{"formula": "trigonal WSSe", "sg": "#164", "case": "two-dimensional structure, 2 ML", "xc": "LDA", "orientationally averaged effective hole mass (harmonic average) [m₀]": 0.665}
{"formula": "monoclinic ZnCaCd2Mg2O6", "sg": "#8", "xc": "PBEsol+D3(BJ)", "remark": "doubtful", "orientationally averaged effective hole mass (harmonic average) [m₀]": 2.493}
{"formula": "monoclinic SnGe3F8", "sg": "#5", "xc": "r²SCAN+rVV10", "orientationally averaged effective hole mass (harmonic average) [m₀]": 1.960, "mixing energy relative to SnF2 and GeF2 in the P41212 structure [meV/atom]": -8.191}
{"formula": "monoclinic ThS3", "sg": "#11", "xc": "r²SCAN+D3(BJ)", "remark": "doubtful", "orientationally averaged effective hole mass (harmonic average) [m₀]": 1.306}
{"formula": "RbKZn2F6", "sg": "Fm-3m", "xc": "PW91", "remark": "doubtful", "orientationally averaged effective hole mass (harmonic average) [m₀]": 1.157}
{"formula": "rhombohedral SnZn2SiO6", "sg": "#146", "xc": "PBEsol", "orientationally averaged effective hole mass (harmonic average) [m₀]": 2.447, "Voigt–Reuss–Hill shear modulus [GPa]": 102.0, "Hill-averaged Young's modulus [GPa]": 264.5, "Γ-point frequency of the computational cell's topmost phonon branch [1/cm]": 742.8, "mixing energy relative to ZnSnO3 and ZnSiO3 in the R3c structure [meV/atom]": 11.67, "Voigt-Reuss-Hill Poisson ratio ν_VRH": 0.296}
{"formula": "triclinic Zr3HfO8", "sg": "#1", "xc": "PBEsol", "orientationally averaged effective hole mass (harmonic average) [m₀]": 1.892, "mixing energy relative to HfO2 and ZrO2 in the Pca21 structure [meV/atom]": 0.351}
{"formula": "YSc2AlN4", "sg": "Cm", "xc": "PBEsol", "remark": "doubtful: the gap is so narrow that the bands may be inverted", "orientationally averaged effective hole mass (harmonic average) [m₀]": 0.466}
{"formula": "monoclinic AuAgK4SbAs", "sg": "#8", "xc": "PBEsol", "orientationally averaged effective hole mass (harmonic average) [m₀]": 1.384, "Voigt–Reuss–Hill shear modulus [GPa]": 9.99, "Hill-averaged Young's modulus [GPa]": 25.88, "Γ-point frequency of the computational cell's topmost phonon branch [1/cm]": 214.5, "mixing energy relative to K4AgAuSb2 and K4AgAuAs2 in the C2/m structure [meV/atom]": 2.943}
{"formula": "monoclinic SnTi3Na8O12", "sg": "#5", "xc": "WC", "remark": "doubtful", "orientationally averaged effective hole mass (harmonic average) [m₀]": 1.448}
{"formula": "monoclinic Sb4Se3Te3", "sg": "#10", "case": "two-dimensional structure, 1 layer thick", "xc": "r²SCAN+rVV10", "remark": "doubtful", "orientationally averaged effective hole mass (harmonic average) [m₀]": 0.199}
{"formula": "monoclinic Ga2Mg4Ag2Se7S", "sg": "#6", "xc": "PBEsol", "orientationally averaged effective hole mass (harmonic average) [m₀]": 0.472, "mixing energy relative to AgMg2GaS4 and AgMg2GaSe4 in the Pmn21 structure [meV/atom]": 0.478}
{"formula": "rhombohedral ScCl3", "sg": "#148", "case": "two-dimensional structure, 2 ML", "xc": "LDA", "remark": "doubtful", "orientationally averaged effective hole mass (harmonic average) [m₀]": 1.105}
{"formula": "monoclinic Al3GaIn2Sb6", "sg": "#5", "xc": "PBE", "orientationally averaged effective hole mass (harmonic average) [m₀]": 0.059, "mixing energy relative to GaAlSb2 and InAlSb2 in the P-4m2 structure [meV/atom]": 1.318}
{"formula": "SnO", "sg": "Pmn21", "xc": "rev-vdW-DF2", "orientationally averaged effective hole mass (harmonic average) [m₀]": 0.879}
{"formula": "monoclinic Sb2OTe2", "sg": "#12", "case": "two-dimensional structure, 1 layer thick", "xc": "PBE+D3", "orientationally averaged effective hole mass (harmonic average) [m₀]": 0.508}